| compound | space group | case | method | remark | result |
|---|---|---|---|---|---|
| Fe adatom on bare NiAl(110) | - | - | rev-vdW-DF2 | the same calculation in r2SCAN+rVV10 missed its lab check on barriers | E$_{d}$ (hopping, easiest direction) 0.479 eV; adatom migration barrier for hopping in the second most favourable direction 0.495 eV |
| gaseous BF3(thf) | - | name: trifluoro(tetrahydrofuran)boron | binary-encounter-Bethe (BEB) theory on G0W0 levels//ωB97X-D3(BJ) | not checked against measurements | electron-impact ionization rate constant (Maxwellian EEDF, T$_{e}$ = 2 eV) 8.7e-17 m³/s; electron-impact ionization rate constant (Maxwellian EEDF, T$_{e}$ = 3 eV) 1.2e-15 m³/s; electron-impact ionization rate constant (Maxwellian EEDF, T$_{e}$ = 5 eV) 1.2e-14 m³/s; electron-impact ionization rate constant (Maxwellian EEDF, T$_{e}$ = 10 eV) 8.1e-14 m³/s |
| interstitial hydrogen close to the interface between pseudomorphic In$_{0.5}$Ga$_{0.5}$P and GaAs(001) | - | 5.3 Å into the In0.5Ga0.5P from interface 1, bonded to 1 P at charge +1, bonded to 1 Ga at charge -1 | hybrid DFT (HSE06) | one site in one model; its depth differs with its charge; this method missed its lab check | trap energy E$_{T}$ − E$_{V}$ for the +1/-1 transition, with respect to the GaAs valence band 0.87 eV; (+1/-1) charge transition level below the CBM of GaAs 0.38 eV; trap energy E$_{T}$ − E$_{V}$ for the +1/-1 transition, with respect to the In$_{0.5}$Ga$_{0.5}$P valence band 1.22 eV; (+1/-1) charge transition level below the CBM of In$_{0.5}$Ga$_{0.5}$P 0.54 eV |
| alpha-quartz SiO2 | P3221 | Al on Si's site next to interstitial Li, charge +1, spin 1/2, about C1 symmetry, nucleus: O with 2 Si at 1.60 to 1.64 Å, 2.52 Å from the atom with the most spin | PBEsol on HSE06 geometries | HSE06, which gave the structure, may spread the hole too far | isotropic ¹⁷O hyperfine constant A$_{iso}$ -7.63 MHz; anisotropic ¹⁷O hyperfine coupling constant b (A∥ = a + 2b) -16.9 MHz; nuclear quadrupole coupling constant of ¹⁷O -4.25 MHz; spin density integrated over the atom's Voronoi cell 0.102 electrons |